## ZnN6 (space group C2), neutral N vacancy (site 8 of 8), 42-atom cell, Zn-rich
SevenNet-l3i5 (machine-learned potential) results
defect formation energy: -0.94 eV

## Ta2WMoP4 (space group P-6m2)
TPSS results
density of states within about 0.4 eV of the Fermi level: 0.420 states/eV per atom

## monoclinic Hg$_3$Zn$_4$Te$_7$ (space group Cm, No. 8), substitutional gallium on the zinc site (site 3 of 4), doped with 25% gallium
DFT (r2SCAN) results
lattice constant a: 19.61 Å
lattice constant b: 4.506 Å
lattice constant c: 11.02 Å
mean distance from the doped site to its 4 nearest neighbours: 2.725 Å
change in volume per atom: 2.902 %

## AuAsTe (space group P-1)
DFT (LDA) results
density of states within about 0.4 eV of the Fermi level: 0.365 states/eV per atom

## ScAs, (001) film, about 14 Å thick, with Lu for the outermost Sc
r2SCAN+SOC results
density of states within about 0.2 eV of the Fermi level: 0.103 states/eV per atom

## orthorhombic In$_7$AlP$_2$As$_6$ (space group Pmm2, No. 25), substitutional nitrogen on the phosphorus site (next to 4 In), substituted fraction x = 1/4
PET-MAD-S 1.6+D3(BJ) (machine-learned potential) results
substitution energy: 1.12 eV

## trigonal AgZnGa (space group P3m1, No. 156)
DFT (r2SCAN) results
lattice constant a: 2.939 Å
lattice constant c: 6.525 Å

## Mo2SSe2Te, P substituting for Se (site 2 of 2) in a sheet, 1 in 12
DFT (r2SCAN) results
substitution energy: 1.46 eV

## cubic SrGeF$_6$ (strontium hexafluorogermanate) (space group Fm$\bar{3}$m, No. 225), (110) surface plane, slab thickness = 8.9 Å
r2SCAN+rVV10 results
electron affinity: 2.58 eV

## Ir4RhAl5 (space group P4/mmm)
PET-OMat-S (machine-learned potential) results
energy of formation: -0.98 eV per atom

## Mg2Ga3AlO8 (space group R3m), neutral Mg-on-Ga antisite, 28-atom cell, from the pure elements
DFT (r2SCAN) results
defect formation energy: 0.75 eV

## trigonal Na$_2$Ta$_2$SeS$_3$ (space group P3m1, No. 156), (11$\bar{2}$0) surface plane, slab thickness = 5.1 Å
DFT (r2SCAN) results
calculated band gap: 0.00 eV